formula & space group & functional & remark & alloy formation enthalpy from the R3m parent compounds Ge$_{2}$SiN$_{4}$ and Ge$_{2}$SnN$_{4}$ [meV per atom] \\
\hline
Ge$_{4}$SnSiN$_{8}$ & No. 160 & DFT (LDA) & doubtful: it includes the strain energy of another functional's geometry & 55.39 \\